bare Ru(0001), reaction Hf(NMe2)4 → C8H23HfN4* + H* (by C-H scission; Hf(NMe2)4 = tetrakis(dimethylamido)hafnium) at a full inhibitor layer of benzaldehyde (bound by benzaldehyde → C7H5O* + ½ H2; 2.5 per nm²), less one molecule per cell,, 1.57 nm² cell | r2SCAN+rVV10 (remark: not checked against measurements) | transition-state energy referenced to the reactants at infinite separation -0.38 eV | activation barrier from the adsorbed state 0.55 eV | transition-state destabilization by the inhibitor (positive if raised), inhibited minus uninhibited surface at their respective best sites 3.19 eV | reaction energy before product desorption, relative to the separated reactants -1.01 eV
Al2O3(0001) (α phase, clean surface), C atom (bonded to H, 2 C and Ru; one of 8 alike) of intact adsorbed Ru(EtCp)2, adsorbed at an areal density of 0.73/nm² | r2SCAN on r2SCAN+rVV10 geometries | C Bader charge (ground state) -0.13 e | QTAIM charge of C in the presence of the core hole, including the hole's charge -1.22 e | adsorbate's uptake of Bader electrons in response to core ionisation (overstates the charge transfer) 0.10 | difference between the highest and lowest initial-state C 1s shifts of like atoms 0.58 eV
polar orthorhombic (Pca2_1) HfO2, Al on 6.25% of cation sites, compensating O vacancies on 1.56% of O sites, uncompensated O vacancies on 1.56% of O sites, stress-free boundary conditions, one quasirandom Hf30Al2O62 simulation cell, whole-cell polarization switching that swaps polar and spacer layers | r²SCAN (remark: not checked against measurements) | switching barrier Eb 70.1 meV per formula unit | energy of the polarization-reversed state with respect to the starting state, for a fixed dopant arrangement 43.4 meV per formula unit | half of the polarisation reversal 2P_s along the c-axis 43.1 μC/cm²
disilicon dinitride oxide in Cmc21, No. 36, point defect Al_Si, charge -1, atom: Si with 1 O at 1.58 Å and 3 N at 1.73 to 1.74 Å, 3.1 Å from the defect | PBEsol ΔSCF on r2SCAN geometries (remark: such values missed their lab check; the frozen core may make Si's shifts 10 to 20% too large) | Si 2p core-electron binding energy shift (ΔCEBE) relative to the pristine lattice -0.97 eV
splitting of surface-bound HCl into chlorine and hydrogen adatoms on the (111) face of rhodium precovered with 6.0 nitrogen atoms per square nanometer, 1.01 nm² of surface per periodic cell | r2SCAN+rVV10//rev-vdW-DF2 (remark: the same calculation in rev-vdW-DF2 missed its lab check on clean surfaces' barriers; the layer rearranges into a lower form than its reference; the layer has a lower arrangement that the search missed; the slab's lower magnetic state isn't used) | activation barrier for the back reaction starting from separately adsorbed products 0.83 eV
amorphous InGaZnO4, O atom (bonded to 2 In and 1 Ga; 3.90 Å from the defect) at interstitial H (charge -1; as a hydroxyl; nearest metals Zn at 2.4 Å, Ga at 2.4 Å, Zn at 2.5 Å, In at 2.7 Å and In at 2.8 Å) | r²SCAN (remark: such values missed their lab check; a learned potential made the glass; metals trap two of the electrons, and in HSE06 such forms are almost never as stable as charge +1) | ¹⁷O NMR quadrupolar coupling parameter C_Q 3.90 MHz | EFG tensor asymmetry 0.79
gaseous Si(NCO), name: (isocyanato)silicon | binary-encounter-Bethe (BEB) theory on Hartree-Fock orbitals with an ωB97M-V threshold (remark: not checked against measurements) | total electron-impact ionization cross section Q_ion(50 eV) 7.31 Å² | total electron-impact ionization cross section Q_ion(70 eV) 7.64 Å² | total electron-impact ionization cross section Q_ion(100 eV) 7.39 Å² | total electron-impact ionization cross section Q_ion(200 eV) 5.87 Å² | total electron-impact ionization cross section Q_ion(500 eV) 3.47 Å² | total electron-impact ionization cross section Q_ion(1000 eV) 2.11 Å²
gaseous (CF3)2CHOH, name: hexafluoroisopropanol | ωB97M-V//ωB97X-D3(BJ) (remark: not checked against measurements; spin-contaminated) | anion VDE (rearranged anion structure) 4.53 eV
SiMe3Cl adsorbed on hydroxylated monoclinic HfO2(001), with 7.6 bridging OH per nm², coverage 0.95 per nm², reacted: split into SiC3H9 (on O) and Cl (on Hf), 1 Si-Cl bond opened | HSE06-D3//r2SCAN+rVV10 (remark: not checked against measurements; other products may be lower) | reactive adsorption energy E_ads vs. gas-phase adsorbate (more negative = stronger binding) -1.52 eV
gas-phase dissociation SnMe3Cl → SnMe3 + Cl | ωB97M-V//ωB97X-D3(BJ) (remark: not checked against measurements) | bond strength (BDE, 0 K) 4.29 eV
W in Im-3m, Mo on W's site | RPBE (remark: the same calculation in PBEsol missed its lab check) | V_rel -0.3 Å3 | slope of the defect formation energy versus biaxial strain in the (110) plane (tensile positive) 7 meV/% | slope of defect formation energy vs. axial tensile strain, uniaxial stress in the [100] direction 3 meV/%
dangling bond of Si3≡Si• type near the Si(001)/Al2O3 interface, 0.9 Å into the Si from interface 1, the upper (001) face of Si against Al2O3, total charge 0, reaction: Si• + HF → Si-F + H | HISS (remark: one path at one site in one model; the released atom ends up bonded, not free; not checked against measurements) | ΔEFS vs. DB⁰ + HF(g) -0.07 eV | reaction energy from isolated reactants to isolated products 0.54 eV